DFT results

HSE06+D3(BJ) gives trigonal Ge3Ga3Sb3SeS2 in P31m, no. 157 (-1% strain applied along the [11-20] axis) a lowest Γ-point phonon frequency excluding acoustic modes (imaginary reported as negative) of 55.05 cm-1. GGA-PBEsol predicts that monoclinic ordered Ba0.25Sr0.75HgIn in Pm, no. 6 has a lowest Γ-point phonon frequency excluding acoustic modes (imaginary reported as negative) of 38.67 cm-1. GGA-PBEsol predicts that tetragonal ordered Cs0.5Rb0.5Br in P4/mmm, no. 123 has a lowest Γ-point phonon frequency excluding acoustic modes (imaginary reported as negative) of 42.90 cm-1. r2SCAN+rVV10 gives tetragonal Li2Bi2O2SSe in P4mm, no. 99 a lowest Γ-point phonon frequency excluding acoustic modes (imaginary reported as negative) of 44.03 cm-1. WC gives rhombohedral AuBiS2 in R-3m, no. 166 (under biaxial strain of +1.5% in the (0001) plane) a lowest Γ-point phonon frequency excluding acoustic modes (imaginary reported as negative) of 43.08 cm-1. GGA-PBEsol gives tetragonal BeZnGe2Bi4 in I-4, no. 82 (remark: metallic, and in good metals electrons carry most of the heat; the lattice part leaves out scattering by electrons, so may be too high) a lowest Γ-point phonon frequency excluding acoustic modes (imaginary reported as negative) of 35.65 cm-1, an average lattice thermal conductivity at 300 K of 8.497 W/m-K, a κL perpendicular to c at 300 K of 8.883 W/m-K, a c-axis lattice thermal conductivity at 300 K of 7.725 W/m-K and an average lattice thermal conductivity of the isotopically pure crystal at 300 K of 8.584 W/m-K. r²SCAN predicts that tetragonal W5Mo4 in I4/mmm, no. 139 (under biaxial strain of -3% in the (100) plane) has a lowest Γ-point phonon frequency excluding acoustic modes (imaginary reported as negative) of 122.8 cm-1. r²SCAN predicts that tetragonal Hf6Ga2C in P4/mmm, no. 123 (fixed Ti6Ga2C cell) has a lowest Γ-point phonon frequency excluding acoustic modes (imaginary reported as negative) of 99.69 cm-1. rVV10 predicts that hexagonal BiSeCl in P63mc, no. 186 (fixed BiSeBr cell) has a lowest Γ-point phonon frequency excluding acoustic modes (imaginary reported as negative) of 14.68 cm-1. r2SCAN+D3(BJ)-ATM predicts that monoclinic CaWO4 in P2/c, no. 13 has a lowest Γ-point phonon frequency excluding acoustic modes (imaginary reported as negative) of 83.69 cm-1, an average high-frequency dielectric constant of 3.931 and a n∞ (orientational average) of 1.983. In experiments on CaWO4 (I41/a), the electronic permittivity is 3.5 (single crystal, along c). In experiments on CaWO4 (tetragonal, I41/a), the refractive index is 1.92 (anisotropic). GGA-PBEsol predicts that orthorhombic AlNb2C2 in Immm, no. 71 (fixed ZrNb2C2 cell) has a lowest Γ-point phonon frequency excluding acoustic modes (imaginary reported as negative) of 119.0 cm-1. HSE06+D3 gives rhombohedral F in R-3m, no. 166 (at 3 GPa) a lowest Γ-point phonon frequency excluding acoustic modes (imaginary reported as negative) of 30.32 cm-1. GGA-PBEsol gives orthorhombic WMoRhCu in Pmmm, no. 47 (fixed WMoRhPt cell) a lowest Γ-point phonon frequency excluding acoustic modes (imaginary reported as negative) of 114.6 cm-1, an electron-phonon coupling constant λ of 1.719 and a 300 K electron mean free path of 2.261 nm. MACE-MPA-0 (machine-learned potential) gives orthorhombic BaZn3O4 in Cmmm, no. 65 a lowest Γ-point phonon frequency excluding acoustic modes (imaginary reported as negative) of -30.00 cm-1. r²SCAN gives Ba3Mg3Sb2AsH3 in R3 a lowest Γ-point phonon frequency excluding acoustic modes (imaginary reported as negative) of 67.59 cm-1. PET-OMat-S (machine-learned potential) gives rhombohedral CoPdGe4 in R-3m, no. 166 (under biaxial strain of -2% in the (0001) plane) a lowest Γ-point phonon frequency excluding acoustic modes (imaginary reported as negative) of 69.88 cm-1.